Calculated properties

At the r²SCAN, of the electrons alone, at long wavelengths level, TiCrRu2As2 in R3m shows an index of refraction of 5.571 and a n_max − n_min of 0.572. According to r²SCAN, of the electrons alone, at long wavelengths, AsKS₂Sc₂ in P-3m1 has an index of refraction of 2.847 and a n_max − n_min of 0.787.